Simulation summary

1. second saddle point on the aqueous OH⁻ cleavage path of the Si-Si bond of Si(SiH3)F2-SiH3 (cluster model of silicon), 2 further explicit waters, etchant at 1 mol/L, associative path; at this point: Si-Si breaks: ωB97M-V/SMD//B3LYP-D4 Si-Si Wiberg bond order (bond to the leaving group) 0.15, intrinsic atomic orbital charge on the central Si 1.58 e, intrinsic atomic orbital charge on the leaving Si -0.27 e
2. gas-phase dissociative ionization e⁻ + S(NHMe)(NEtMe) → S(NEtMe)⁺ + NHMe + 2 e⁻: PBE0-D3(BJ)//ωB97X-D3(BJ) (remark: not checked against measurements) thermochemical threshold energy at 0 K 9.82 eV
3. polar orthorhombic (Pca21) ZrO2 with La on 12.5% of the cation sites and compensating vacancies on 3.12% of the O sites, (111) film at 0% biaxial strain, one quasi-random Zr28La4O62 cell, uniform polarization reversal through the tetragonal structure: r2SCAN+rVV10 (remark: not checked against measurements; the polar phase is strongly distorted; the tetragonal structure is distorted; the reversed state isn't stable) barrier to reach the tetragonal phase 7.4 meV per formula unit
4. interstitially incorporated La in amorphous GeO2, charge state +1, ground-state site in each structural model, averaged over models: r2SCAN meta-GGA (remark: a learned potential made the glass) Bader charge of La 2.26 e, net spin moment 0.0 μB
5. ordered Mg0.75Cd0.25Te in P-43m, No. 215, point defect Ta_i, atomically ordered alloy: r2SCAN+rVV10 with HSE06 band edges (remark: a lower state may be missing) lowest stable charge -1 e
6. a-HfO2/a-InGaZnO4 stack, In atom (bonded to 4 O at 2.03 to 2.12 Å; 4.8 Å from the defect's centre; 5.6 Å into the amorphous InGaZnO4 from the other interface) at an O vacancy with added 2 H (charge +4; 5.5 Å into the amorphous InGaZnO4 from the interface) in a stack: PBEsol ΔSCF on HSE06 geometries (remark: atoms' shifts narrowly missed their lab check; one small model of the interface; includes a wider rearrangement of the stack; atoms move off their sites; the passivant doesn't stay bonded at the defect) core-level In 3d binding-energy shift (relative to the same atom without the defect) 0.77 eV, initial-state part of the In 3d shift (relative to the same atom without the defect) 0.89 eV, final-state (screening) part of the In 3d shift (relative to the same atom without the defect) -0.12 eV
7. ordered Hf0.5Zr0.5O2 in Pc, No. 7, point defect Pt_Hf, polar orthorhombic phase, Hf and Zr in alternate (001) planes, charge -3, spin 1/2, about C1 symmetry, nucleus: Pt with 3 O at 2.00 to 2.26 Å, 1 Zr at 2.77 Å and 1 Hf at 2.94 Å, part of the defect and with the most spin: r2SCAN on HSE06 geometries (remark: transition-metal guests' couplings missed their lab check; this charge is never the stable one; much of the isotropic part may be the PAW potential's error; the orbital term is left out, and may be large; in a test radical the isotropic part was over 25% off the all-electron value) isotropic ¹⁹⁵Pt hyperfine coupling a 3472 MHz
8. amorphous Ga-Zn oxide (Ga:Zn = 5:1), O atom (bonded to 2 Ga and 1 Zn; 3.29 Å from the defect) at interstitial H (charge -1; as a hydroxyl; nearest metals Ga at 2.5 Å, Ga at 2.8 Å, Ga at 2.8 Å, Ga at 2.8 Å and Zn at 3.2 Å): r2SCAN meta-GGA (remark: not checked against measurements; a learned potential made the glass; metals trap two of the electrons; without the cell's charged background, about 0.2 eV higher per unit of positive charge; with the core hole its sign may differ) initial-state O 1s binding-energy shift (relative to its element's mean in the defect-free film) -0.14 eV, initial-state O 1s binding-energy shift (relative to the same atom without the defect) -0.24 eV